amorphous InGaZnO$_4$ with a low mass density of 5.53 g cm⁻³, Zn atom (with a share of the trapped electrons; neighbours O at 1.94, 2.04 and 2.42 Å; nearest metal Ga at 2.49 Å; 1.68 Å from the defect) at an O vacancy (charge 0; the missing O was bonded to 1 Ga and 2 Zn; nearest metals Zn at 1.7 Å, Ga at 1.9 Å, Zn at 2.5 Å, Zn at 3.3 Å and Ga at 3.8 Å) by DFT (r2SCAN) (remark: such values missed their lab check; a learned potential made the glass; it may ionize in a larger cell) => quadrupole coupling C_Q of ⁶⁷Zn 42.2 MHz, field-gradient asymmetry η 0.30